{"compound": "h-BN-type magnesium monoxide", "system": "P = 8 GPa", "method": "GGA-PBEsol", "(V − V_0)/V_0 [%]": -5.348}
{"compound": "stannic sulfide (SnS₂)", "system": "2D form, uniaxial strain ε_xx = +2%, x ∥ shortest lattice vector", "method": "GGA-PBE", "electron affinity [eV]": 5.40}